Calculated properties

Within r²SCAN, an O atom (bonded to 1 In, 1 Ga and 1 Zn; to 1 In, 1 Ga and 2 Zn without the defect; 2.53 Å from the defect) at an O vacancy holding two H (charge 0; as two H on metals; the missing O was bonded to 1 In, 1 Ga and 1 Zn; nearest metals Zn at 2.1 Å, In at 2.1 Å, Zn at 2.7 Å, Ga at 3.0 Å and Ga at 3.1 Å) in InGaZnO$_{4}$ (amorphous, quench rate = 3 K/ps) (remark: such values missed their lab check; a learned potential made the glass) is found to have a quadrupole coupling C_Q of ¹⁷O of 4.46 MHz and a field-gradient asymmetry η of 0.79.